DFT results

* orthorhombic CaY₂Se₄ in Imma, #74, (110) face, slab thickness = 11.6 Å: HSEsol+SOC (remark: doubtful: it includes the strain energy of another functional's geometry) E_surf 0.45 J m⁻²
* Ba2CdAsBi in Cmc21, (100) surface, 9.4 Å film: PET-MAD-S 1.6+D3(BJ) (machine-learned potential) E_surf 0.78 J m⁻²
* hexagonal ZrAgAl in P6̄m2, #187, (112̄0) face, slab thickness = 11.2 Å: DFT-HSE06 (remark: doubtful: it includes the strain energy of another functional's geometry) E_surf 1.70 J m⁻²
* monoclinic SrRuPb₂O₆ in P2₁/c, #14, (001) face, slab thickness = 4.1 Å: vdW-DF-cx (remark: doubtful: it includes the strain energy of another functional's geometry) E_surf 0.94 J m⁻²
* BeCd3S2Te2 in R3m, (11-20) surface, 10.5 Å film: DFT-HSE06 E_surf 0.23 J m⁻²
* tetragonal ZrCu₂Si₂ in I4/mmm, #139, (100) face, slab thickness = 7.4 Å: DFT-PBEsol E_surf 2.01 J m⁻²
* Ta2Co6B in Fm-3m, (111) surface, 12.7 Å film: MACE-MPA-0 (machine-learned potential) E_surf 2.45 J m⁻²
* KGeTe3 in P-1, (001) surface, 6.5 Å film: DFT-PBEsol E_surf 0.22 J m⁻²